{"compound": "aqueous Ti(OH)3-OTi(OH)3 + H2SO4 reaction (Ti–O cleavage, TiO2 cluster model)", "system": "1 M pre-complexed etchant, +3 explicit H2O, new metal-ligand bond forms first", "method": "r2SCAN-D4/SMD//B3LYP-D4", "remark": "this method missed its lab check; the change with temperature is unreliable; a lower path may exist; the metal has fewer neighbors than in many solids, so may react far more easily than its film; the metal may hold too few waters; ωB97M-V's barriers on metals are below measured ones; forms with a further bridge, which can be much lower, were left out", "log10 of the per-bond transition state theory rate in s⁻¹ at 80 °C with 1 M preformed etchant complex": 6.8, "log10 of the per-bond transition state theory rate in s⁻¹ at 160 °C with 1 M preformed etchant complex": 6.8}
{"compound": "non-crystalline SiO2 with 4.1 surface OH groups per square nanometer", "system": "reaction O-H* + MoO2Cl2 → O-MoO2Cl* + HCl at a full inhibitor layer of butylphosphonic acid (bound by BuPO3H2 + OH* → PC4H10O3* + H2O; 3.4 per nm²), 1.45 nm² supercell", "method": "r2SCAN+rVV10", "remark": "an unconfirmed saddle; one patch of a glass that a learned potential made; the slab has a lower form", "d(H–Cl) of the reacting pair at the TS [angstrom]": 1.41, "d(Mo–O) of the reacting pair at the TS [angstrom]": 2.24, "d(O–H) of the reacting pair at the TS [angstrom]": 1.48, "d(Mo–Cl) of the reacting pair at the TS [angstrom]": 2.63}